First-principles data

Q: What does r2SCAN+rVV10 give for P63/mmc Lu(10-10) on I4/mmm HfH2(101)?
A: The work of separation is 2.59 J/m², the shortest distance across is 2.08 Å and the contact potential is -0.14 eV.

Q: What does r2SCAN+rVV10 give for the SrCu2O2(100)/MgPdF6(01-12) interface?
A: The work of separation is 1.92 J/m², the shortest distance across is 1.90 Å and the interface dipole is -3.70 eV.

Task: estimate the r2SCAN with HSE06 band edges result for the ZrRu2/CdS(10-10) interface (remark: this method failed its lab check).
Answer: electron barrier 0.05 eV and hole barrier 2.11 eV

Task: estimate the r2SCAN+rVV10 result for the NiAl(110)/Ni3P(110) interface.
Answer: work of separation 2.94 J/m², shortest distance across 2.30 Å and contact potential 0.03 eV

Task: estimate the r2SCAN result for Co3Sb/a-HfO2 (remark: a learned potential made the glass).
Answer: work function of the parted electrode 4.469 eV and unrelaxed work of separation 0.363 J/m²

Task: estimate the r2SCAN+rVV10 with HSE06 band edges result for the Bi2Sn2O7(110)/ScPtSb(110) interface.
Answer: valence offset (film less substrate) -3.24 eV

Task: estimate the r2SCAN result for VB on c-BN(001).
Answer: interface energy 4.87 J/m²

Q: What does r2SCAN+rVV10 give for the PrCd(100)/CdO(100) interface?
A: The shortest distance across is 2.30 Å and the interface dipole is -0.34 eV.

Task: estimate the HSE06 result for B replacing Ge or Si at the interface between Ge and the Si(111) substrate (1.95×10¹⁴ per cm²).
Answer: segregation energy (from the interior of Si) -0.55 eV, segregation energy (from the interior of Ge) 0.12 eV and partition energy (inside Ge less inside Si) -0.68 eV

Task: estimate the r2SCAN+rVV10 result for the NiS(02-21)/LiAlGe(110) interface.
Answer: shortest distance across 2.28 Å and interface dipole 1.52 eV

Task: estimate the r2SCAN+rVV10 result for the TaN(10-10) [P-6m2]/Bi4Si3O12(110) interface.
Answer: shortest distance across 1.88 Å and interface dipole 1.36 eV

Task: estimate the r2SCAN with hybrid band edges result for a-Al0.9Be0.1O0.88N0.38 on GaN (remark: a learned potential made the glass; this method failed a lab check: barrier for electrons).
Answer: electron barrier 2.092 eV

Task: estimate the HSE06 + spin-orbit coupling result for the InxAl1−xN (x = 0.0625)/AlxGa1−xN (x = 0.25) heterojunction, (0001) orientation, at the in-plane lattice constant of GaN (remark: this method failed a lab check: barrier for holes).
Answer: hole barrier from the first layer into the second -0.324 eV

Q: What does a dielectric-dependent hybrid + spin-orbit coupling give for β-Al0.75In0.25GaO3/β-Al1.25Ga0.75O3 on β-Al1.25Ga0.75O3(010) (remark: this method failed a lab check: barrier for holes)?
A: The hole barrier from the first layer into the second is 0.162 eV.

Task: estimate the r2SCAN+rVV10 with HSE06 band edges result for Pnma YScO3(110) on P63/mmc BaNiO3(10-10).
Answer: valence offset (film less substrate) 0.22 eV and conduction offset (film less substrate) 3.33 eV

Task: estimate the r2SCAN+rVV10 with HSE06 band edges result for 1L α-In2Se3 (tetrahedral In down) contacted by Zn(10-10) (remark: this method failed a lab check: a barrier's change between two contacts, against spectra).
Answer: electron barrier 0.226 eV and hole barrier 1.311 eV